| crystal | symmetry | case | functional | remark | workfunction [eV] | measured |
|---|---|---|---|---|---|---|
| SrGe2(11-20) slab | P-3m1 | 10.3-Å-thick slab | DFT-LDA | - | 3.8 | - |
| Ru | - | (111) film, about 13 Å thick | DFT-LDA | - | 5.4 | - |
| ReSTe(001) slab | F-43m | 5.1-Å-thick slab | r2SCAN meta-GGA | - | 4.9 | - |
| ZrSeTe | P3m1 | sheet, 3 layers | PBE+D3(BJ) | doubtful | 4.9 | - |
| LaScTe(100) slab | P4/nmm | 8.9-Å-thick slab | r2SCAN meta-GGA | - | 3.1 | - |
| TaMoS4 | C2/m | atomically thin sheet, layer number N = 1 | r2SCAN+D3(BJ) | - | 6.1 | - |
| L21 NbRu2Al(110) slab | - | 8.7-Å-thick slab | r2SCAN meta-GGA | - | 4.5 | - |
| NbMoSe4 | Pmma | atomically thin sheet, 4L | PBE+D3(BJ) | doubtful: the cell may not be fully relaxed | 5.5 | - |
| NiSi2(111) slab | Fm-3m | 18.7-Å-thick slab | optB88-vdW | - | 4.7 | NiSi2 (Fm-3m): work function 5.03 eV |
| Ge3Si2C | Imm2 | (100) surface, 7.2 Å film | DFT (PBEsol) | - | 4.7 | - |
| ordered CdS0.5Se0.5(11-20) slab | R-3m | 5.9-Å-thick slab | DFT (PBEsol) | - | 5.1 | - |
| PdNi(10-10) slab | R-3m | 3.9-Å-thick slab | DFT (PBE) | - | 4.8 | - |
| WTe2 | - | neutral tungsten-site vacancy in a sheet, calculated in a cell of 36 atoms | DFT (PBE) | - | 4.6 | - |
| ordered Hf0.5Ti0.5Se2 | - | atomically thin sheet | PBE+SOC | - | 5.3 | - |
| L10 NiFe(101) slab | P4/mmm | 12.3-Å-thick slab | r2SCAN meta-GGA | - | 4.9 | - |
| TaSn2S3Se3 | - | neutral selenium-site vacancy (site 1 of 3) in a sheet, calculated in a cell of 27 atoms | r2SCAN meta-GGA | doubtful | 5.4 | - |
| CuSe(10-10) slab | P6_3/mmc | 6.7-Å-thick slab | DFT (PBE) | - | 5.4 | - |
| cubic CrN(110) slab | - | 4.3-Å-thick slab | RPBE | not the ground state | 4.3 | - |
| MnS(110) slab | Fm-3m | 6.8-Å-thick slab | DFT-LDA | - | 4.6 | - |
| SnSe2 | - | bismuth incorporated on the tin sublattice in a sheet, 14.3% Bi substitution | DFT-LDA | - | 6.1 | - |
| CoNiGeSi | Pmc21 | (010) surface, 11.6 Å film | DFT (PBEsol) | - | 4.4 | - |
| PtNiSi2(010) slab | Pmn2_1 | 16.2-Å-thick slab | DFT (PBE) | - | 4.9 | - |
| ordered MnP0.5As0.5(010) slab | Pmc2_1 | 11.8-Å-thick slab | DFT (PBEsol) | - | 3.8 | - |
| Au(111) slab | Fm-3m | 7.1-Å-thick slab | WC | - | 5.3 | work function 5.31 eV (fcc, (111) face) |
| AgInSTe | R3m | (11-20) surface, 5.9 Å film | PBE+D3(BJ) | - | 4.7 | - |
| CoAu3Cu2Sn6(10-10) slab | P-3m1 | 10.8-Å-thick slab | vdW-DF-cx | - | 4.2 | - |
| In | Im-3m | (110) surface, 10.8 Å film | RPBE | - | 3.6 | In (I4/mmm): work function 4.09 eV (polycrystal, photoelectric effect) |
| VOCl | - | neutral vanadium-site vacancy in a sheet, calculated in a cell of 24 atoms | r2SCAN meta-GGA | doubtful | 6.0 | - |
| IrPtGeSi | Pmc21 | (010) surface, 6.1 Å film | r2SCAN+SOC | - | 4.9 | - |
| IrNi2Cu | Pmmm | (110) surface, 4.2 Å film | PW91 | - | 4.9 | - |
| HfTi2(100) slab | C2/m | 9.7-Å-thick slab | DFT (PBEsol) | - | 4.3 | - |
| AgInSn(11-20) slab | P3m1 | 5.2-Å-thick slab | r2SCAN meta-GGA | doubtful | 4.3 | - |